Calculated properties

W$_3$GeSi$_2$ (P4/mmm) by LDA -> DOS within ~0.2 eV of E$_F$ 0.949 states/eV per atom
TiN (P6$_3$/mmc), input structure: wurtzite (B4) by PBEsol -> DOS within ~0.2 eV of E$_F$ 0.478 states/eV per atom, average Fermi velocity 4.945 10⁵ m/s, direction-averaged Drude plasma frequency 5.635 eV, Drude ħω_p (ab-plane component) 5.269 eV, intraband plasma energy for polarisation parallel to the c axis 6.303 eV, product of resistivity and electron mean free path, averaged over directions 8.514 10⁻¹⁶ Ω m²; vs experiment: TiN (Fm-3m): plasma energy 7 eV
Hf5BN4 (I4/m), at 6 GPa by r2SCAN+rVV10+SOC -> DOS within ~0.2 eV of E$_F$ 0.237 states/eV per atom
Ti$_4$SiC$_2$As (P$\bar{6}$m2) by rev-vdW-DF2 -> ΔE$_f$ -0.91 eV/atom
KLi$_5$F$_6$ (C2/m) by PBEsol+D3(BJ) (remark: doubtful: the cell and its end members may not have kept one structure) -> mixing enthalpy with respect to Fm$\bar{3}$m KF and Fm$\bar{3}$m LiF 116.8 meV/atom
V5RuGe2 (P-4m2) by PET-OMAD-S (machine-learned potential) -> V/N 13.0 Å³/atom
Al$_2$GeTe (I$\bar{4}$2d), shear strain of +1.5% between the [100] and [001] directions by B3LYP+SOC -> calculated band gap 2.06 eV
K$_2$Li$_2$TiSe$_4$ (C222) by r2SCAN -> ΔE$_f$ -1.47 eV/atom
PtNiCuAl$_3$ (P3m1) by LDA -> ΔE$_f$ -0.65 eV/atom
calcium ferrite-type SrIn$_2$O$_4$ by r2SCAN+D3(BJ)-ATM -> calculated minimum direct band gap 2.684 eV; vs experiment: band gap 3.6 eV (tunnel structure)
L21 HfPd$_2$Sn by HISS+SOC -> V/N 17.5 Å³/atom
Ti4NO (P2/m), on the lattice of Ti4CO by r2SCAN -> lowest optical-branch frequency at the BZ center (negative for an imaginary mode) 163.6 1/cm
Y$_4$NiCu$_3$ (P4/mmm) by WC+SOC -> DOS within ~0.2 eV of E$_F$ 0.706 states/eV per atom
Mg$_2$Cd$_3$ZnSe$_6$ (P$\bar{4}$m2) by PBEsol -> bulk modulus B 52 GPa
Sc$_3$AgAl$_3$Ge$_2$ (P$\bar{6}$2m) by LDA -> calculated band gap 0.00 eV
Ba6S5 (C2/m) by PET-MAD-S 1.6+D3(BJ) (machine-learned potential) (remark: without LO-TO splitting) -> highest-frequency Γ mode without LO–TO splitting 208 1/cm